DFT results

Task: estimate the HSE06 ΔSCF on r2SCAN+rVV10 geometries result for a surface Si atom (bonded to 3 O, and to S of the adsorbate; 1.3 Å below the adsorbate-free surface's top heavy atom) beside adsorbed atomic S on amorphous SiO2 with 4.1 OH per nm² (coverage 0.69 per nm²) (remark: its lab check passed, but had no case like this; one small patch, and a learned potential made the glass; the surface is metastable, as it has a lower form; a bond of the surface opens).
Answer: Si 2p3/2 core-electron binding energy (CEBE) from the adsorbate-free substrate's vacuum level on a scale anchored to one measured line 108.71 eV and Si 2p3/2 CLS relative to the substrate component -0.21 eV

Task: estimate the r2SCAN ΔSCF on r2SCAN+rVV10 geometries result for a Si atom (bonded to H and 3 Cl) of gaseous trichlorosilane (SiHCl3) (free molecule).
Answer: binding energy E_b of the silicon 2p3/2 level with respect to the vacuum level on a scale anchored to one measured peak 109.55 eV, Si 2p3/2 CLS relative to Si coordinated to 4 H in an isolated SiH4 molecule 2.45 eV, initial-state contribution to the Si 2p3/2 core-level shift relative to Si bonded to 4 H in gas-phase SiH4 2.94 eV and final-state contribution to the Si 2p3/2 core-level shift relative to Si bonded to 4 H in gas-phase SiH4 -0.49 eV

Q: What does HSE06 ΔSCF on r2SCAN+rVV10 geometries give for a surface Si atom (bonded to F and 2 N, and to O of the adsorbate; 0.7 Å below the adsorbate-free surface's top heavy atom) beside reacted H2O (split into OH (on Si) and H (on N)) on amorphous Si3N4 with 4.3 F and 4.3 NH per nm² (adsorbed at an areal density of 0.86/nm²) (remark: its lab check passed, but had no case like this; one small patch, and a learned potential made the glass; the surface is metastable, as it has a lower form; other products may be lower)?
A: The Si 2p3/2 core-electron binding energy (CEBE) from the adsorbate-free substrate's vacuum level on a scale anchored to one measured line is 108.33 eV and the Si 2p3/2 CLS relative to the substrate component is 1.24 eV.

Task: estimate the RPBE ΔSCF on r2SCAN+rVV10 geometries result for a Si atom (in C6H18N3Si; bonded to 3 N, and to Ru of the surface) of reacted SiH(NMe2)3 (split into C6H18N3Si (on Ru) and H (on Ru)) on clean RuAl(110) (adsorbed at an areal density of 1.00/nm²) (remark: its lab check passed, but had no case like this; other products may be lower).
Answer: Si 2p3/2 BE (vs. E_F, one-point calibration to experiment) 100.49 eV

Q: What does r2SCAN ΔSCF on r2SCAN+rVV10 geometries give for a Si atom (in C6H15O3Si; bonded to H and 3 O) of reacted Si(OEt)4 (split into C6H15O3Si (on Si) and C2H5O (on Si)) on clean Si(100)-p(2×2) with buckled dimers (adsorbed at an areal density of 0.85/nm²) (remark: its lab check passed, but had no case like this; other products may be lower)?
A: The Si 2p3/2 core-electron binding energy (CEBE) from the adsorbate-free substrate's vacuum level on a scale anchored to one measured line is 108.19 eV, the Si 2p3/2 CLS relative to the substrate component is 3.94 eV, the Si 2p3/2 initial-state shift vs. the substrate line is 2.05 eV and the Si 2p3/2 final-state shift vs. the substrate line is 1.89 eV.

Q: What does PBEsol ΔSCF on r2SCAN+rVV10 geometries give for a surface Si atom (bonded to 3 Co, and to N of the adsorbate; level with the adsorbate-free surface's top heavy atom) beside intact adsorbed NMe3 on pristine CoSi2(111) terminated by a complete Si–Co–Si triple layer (adsorbed at an areal density of 0.91/nm²) (remark: its lab check passed, but had no case like this)?
A: The Si 2p3/2 BE (vs. E_F, one-point calibration to experiment) is 99.56 eV and the Si 2p3/2 CLS relative to the substrate component is -0.02 eV.

Task: estimate the r2SCAN ΔSCF on r2SCAN+rVV10 geometries result for a surface Si atom (bonded to 4 Ni and Si, and to F of the adsorbate; 0.1 Å above the adsorbate-free surface's top heavy atom) beside reacted SiMe3F (split into C3H9Si (on Si) and F (on Si)) on bare, unpassivated NiSi(010) (space group No. 62, Pnma setting, b shortest) (adsorbed at an areal density of 0.89/nm²) (remark: its lab check passed, but had no case like this; the thin slab distorts; the surface is metastable, as it has a lower form; other products may be lower).
Answer: Si 2p3/2 BE (vs. E_F, one-point calibration to experiment) 100.07 eV, Si 2p3/2 CLS relative to the substrate component 0.50 eV, Si 2p3/2 initial-state shift vs. the substrate line 0.23 eV and Si 2p3/2 final-state shift vs. the substrate line 0.27 eV

Task: estimate the HSE06 ΔSCF on r2SCAN+rVV10 geometries result for a Si atom (bonded to N and 3 C) of intact adsorbed SiMe3(NMe2) on amorphous Al2O3 with 7.2 F per nm² (coverage 0.90 per nm²) (remark: its lab check passed, but had no case like this; one small patch, and a learned potential made the glass; the surface is metastable, as it has a lower form; a bond of the surface opens).
Answer: Si 2p3/2 core-electron binding energy (CEBE) from the adsorbate-free substrate's vacuum level on a scale anchored to one measured line 107.40 eV